DFT results

Compound & Space group & Case & Method & Root-mean-square displacement of the atoms from their lattice sites [Å] & Largest principal strain against the perfect crystal at equal volume (in any cell, uncertain by up to 2 points) [%] \\
\hline
tungsten & Im-3m & Zr randomly substituted for W, 12.0 defects per 100 lattice sites & PBEsol & 0.05 & 0.2 \\
molybdenum & Im-3m & Ta randomly substituted for Mo, 25.0 defects per 100 lattice sites & PBEsol & 0.04 & 0.1 \\